Simulation summary

rev-vdW-DF2 run on BCl₃(a) → BCl₂(a) + Cl(a) on the Ir(111) facet (remark: not checked against measurements) finished: reaction energy (each species adsorbed separately) = -0.53 eV
LAK on r2SCAN geometries run on amorphous-phase InGaZnO₄, Ga atom (bonded to 5 O; 3.98 Å from the defect) at an O vacancy (charge 0; the missing O was bonded to 1 In, 1 Ga and 1 Zn; nearest metals In at 1.8 Å, Zn at 1.9 Å, Ga at 2.3 Å, In at 2.9 Å and In at 3.5 Å) (remark: such values missed their lab check; a learned potential made the glass) finished: quadrupole coupling C_Q of ⁷¹Ga = -25.9 MHz
r2SCAN meta-GGA run on O_i near the a-Al₂O₃/a-InGa₃Zn₂O₈ interface, 1.6 Å deep in the amorphous InGa₃Zn₂O₈ measured from interface #2, number of bonds: 1 to O for charge +2 e, 2 to Ga and 1 to Zn for charge -2 e (remark: one site in one model; includes a wider rearrangement of the stack; the same calculation in HSE06 missed its lab check) finished: effective correlation energy U (charge 0) = 0.53 eV, effective correlation energy U (charge -1) = -0.64 eV
r2SCAN with spin–orbit coupling + Boltzmann transport with a constant mean free path run on La4C5Cl2 (C2/m), r2SCAN structure, axes b < c < a (remark: the same calculation in r2SCAN missed its lab check) finished: ordinary weak-field Hall coefficient at 295 K (negative if electron-like) (averaged over directions) = -4.16 ×10⁻¹⁰ m³/C